With HSE06, we obtain for tetragonal Ti-Au-In compound Ti4AuIn3 (110) in P4/mmm (6.2 Å thin film) a work function of 4.20 eV.